| Formula | Space group | Case | Theory | Remark | Surface energy [J/m²] |
|---|---|---|---|---|---|
| orthorhombic K2HgCd2Te4 | Ibam, #72 | (001)-oriented surface | r²SCAN | may be polar | 0.55 |
| monoclinic ZnSiO2(OH)2 | C2, #5 | (010)-oriented surface | r2SCAN+D4 | may be polar | 0.77 |
| hexagonal Ti2P3 | P6_3/mmc, #194 | (20-21)-oriented surface | r²SCAN | - | 1.24 |
| Ba5Ru2O9(O2) | C2/c | (010) surface | r2SCAN+rVV10 | - | 0.98 |